DFT results

According to GGA-PBEsol, CSi4 (R-3m) has a near-Fermi-level density of states (DOS, window half-width ≈ 0.2 eV) of 0.168 states/eV per atom.
At the r2SCAN meta-GGA level, TaVN2 (P-6m2) (at 6 GPa) shows a near-Fermi-level density of states (DOS, window half-width ≈ 0.2 eV) of 0.060 states/eV per atom.
At the GGA-PBE level, Pd2SrAs2 (I4/mmm) shows a near-Fermi-level density of states (DOS, window half-width ≈ 0.2 eV) of 0.404 states/eV per atom, a ħω_p (directional average) of 4.824 eV, an in-plane Drude plasma frequency of 4.213 eV, a bare c-axis plasma frequency ωp,c of 5.857 eV, a direction-averaged resistivity scaling figure of merit (ρ0λ) of 14.36 10⁻¹⁶ Ω m² and a basal-plane resistivity scaling figure of merit (ρ0λ) of 18.27 10⁻¹⁶ Ω m².
According to PBE+D3(BJ), 1T-nickel ditelluride (P-3m1) has a near-Fermi-level density of states (DOS, window half-width ≈ 0.2 eV) of 0.533 states/eV per atom and a mean Fermi speed of 6.173 10⁵ m/s.
At the MS2 level, Pb2SiC (P-6m2) shows a near-Fermi-level density of states (DOS, window half-width ≈ 0.2 eV) of 0.654 states/eV per atom.
At the GGA-PBEsol level, TaSnSeTe3 (P3m1) shows a near-Fermi-level density of states (DOS, window half-width ≈ 0.2 eV) of 0.815 states/eV per atom.
According to GGA-PBE, ordered Zr0.5Ti0.5Si2 (F222) ((001) plane strained biaxially by +1.6%) has a near-Fermi-level density of states (DOS, window half-width ≈ 0.2 eV) of 0.370 states/eV per atom and a mean in-plane stress σ∥ (positive = tensile) of 4.290 GPa.
According to DFT-LDA, TaZrGe2 (Pmmm) (remark: doubtful: the average over energy may be far from the value at the Fermi level itself, and can even change the other way) has a near-Fermi-level density of states (DOS, window half-width ≈ 0.2 eV) of 0.525 states/eV per atom.
At the r2SCAN meta-GGA level, AlLi2Ti (Fm-3m) shows a near-Fermi-level density of states (DOS, window half-width ≈ 0.2 eV) of 0.548 states/eV per atom and a mean Fermi speed of 3.569 10⁵ m/s.
At the PBEsol+D3(BJ) level, indium(II) sulfide (Pnma) shows a near-Fermi-level density of states (DOS, window half-width ≈ 0.2 eV) of 0.220 states/eV per atom.
According to DFT-LDA, a 2D sheet of VTiP2S6 has a near-Fermi-level density of states (DOS, window half-width ≈ 0.2 eV) of 0.326 states/eV per atom, an electron spin polarization in an energy window around EF of -94.91 % and a maximum local spin moment of 1.351 μ_B.
At the GGA-PBEsol level, Al3Cu (C2/m) (uniaxial [100] strain of +2.4%) shows a near-Fermi-level density of states (DOS, window half-width ≈ 0.2 eV) of 0.354 states/eV per atom, an energy difference ΔE with respect to the unstrained lattice of 1.576 meV per atom and a uniaxial stress σ (positive in tension) of 1.294 GPa.
At the r2SCAN meta-GGA level, δ-WN (P-6m2) shows a near-Fermi-level density of states (DOS, window half-width ≈ 0.2 eV) of 0.473 states/eV per atom and a mean Fermi speed of 7.488 10⁵ m/s.
At the revPBE level, Li3Hg (Fm-3m) shows a near-Fermi-level density of states (DOS, window half-width ≈ 0.2 eV) of 0.410 states/eV per atom and a mean Fermi speed of 8.003 10⁵ m/s.
At the r2SCAN meta-GGA level, PbIrPAs (P3m1) (+1% biaxial strain in the (0001) plane) shows a near-Fermi-level density of states (DOS, window half-width ≈ 0.2 eV) of 0.389 states/eV per atom, a mean Fermi speed of 6.717 10⁵ m/s, an energy difference ΔE with respect to the unstrained lattice of 2.505 meV per atom and a mean in-plane stress σ∥ (positive = tensile) of 1.649 GPa.
According to WC, Ga3Ge (Pm-3m) (remark: doubtful) has a near-Fermi-level density of states (DOS, window half-width ≈ 0.2 eV) of 0.350 states/eV per atom and a mean Fermi speed of 11.65 10⁵ m/s.